DFT results

CsLiHgS2 (Cmme) was studied in r2SCAN+rVV10, where its formation enthalpy equals -1.1 eV per atom.
Within r2SCAN+rVV10, Ag8SnTe6 (Pmn21, No. 31) is found to have a formation enthalpy of -0.1 eV per atom.
Within DFT (r2SCAN), ZnGa3Al4 (Pmna, No. 53) is found to have a formation enthalpy of 0.1 eV per atom.
Ca2Au7Ga (P-4m2) was studied in DFT (r2SCAN), where its formation enthalpy equals -0.5 eV per atom.
Within DFT (r2SCAN), Ag2Ga3 (P-3m1, No. 164) is found to have a formation enthalpy of 0.1 eV per atom.
NaPuO2 (C2/c, No. 15) was studied in DFT (r2SCAN), where its formation enthalpy equals -2.7 eV per atom.
Zr3Co2RuGa3 (P-62m, No. 189) was studied in DFT (r2SCAN), where its formation enthalpy equals -0.6 eV per atom.
MnFeRhGe (Pmn21, No. 31) was studied in DFT (r2SCAN), where its formation enthalpy equals -0.3 eV per atom.
HgZnS2 (Pnma, No. 62) was studied in r2SCAN+rVV10, where its formation enthalpy equals -0.5 eV per atom.
BaCuCm2O5 (P4/mbm) was studied in r2SCAN+U, where its formation enthalpy equals -2.9 eV per atom.
Within r2SCAN+rVV10, CsYMnTe3 (Cmcm, No. 63) is found to have a formation enthalpy of -1.3 eV per atom.
CaCd2O3 (P-3m1) was studied in DFT (r2SCAN), where its formation enthalpy equals -1.9 eV per atom.
Within DFT (r2SCAN), Mg4In7Bi (C2/m) is found to have a formation enthalpy of -0.1 eV per atom.
Within r2SCAN+U, Tb2Cu(SO4)2(TeO3)2 (P-1, No. 2) is found to have a formation enthalpy of -2.1 eV per atom.
Within r2SCAN+rVV10, LaInSnBi (Pmmm, No. 47) is found to have a formation enthalpy of -0.6 eV per atom.
Within DFT (r2SCAN), Li3Y3MnS8 (R-3m, No. 166) is found to have a formation enthalpy of -1.8 eV per atom.
Within r2SCAN+U, MgV2O2F6 (C2) is found to have a formation enthalpy of -3.1 eV per atom.
Ni14AlP (P4/mmm, No. 123) was studied in DFT (r2SCAN), where its formation enthalpy equals -0.1 eV per atom.
Within DFT (r2SCAN), Y7Rh2Pd2 (Imm2, No. 44) is found to have a formation enthalpy of -0.7 eV per atom.
Rb2ErInBr6 (P21/c) was studied in r2SCAN+rVV10, where its formation enthalpy equals -1.8 eV per atom.
Within DFT (r2SCAN), La2C (Fd-3m) is found to have a formation enthalpy of -0.2 eV per atom.
Within r2SCAN+rVV10, BSF (P21/m) is found to have a formation enthalpy of -1.5 eV per atom.
Within r2SCAN+rVV10, LiPb2YTe4 (P2/m, No. 10) is found to have a formation enthalpy of -1.0 eV per atom.
Within DFT (r2SCAN), LiTlHfF6 (P-31c) is found to have a formation enthalpy of -3.4 eV per atom.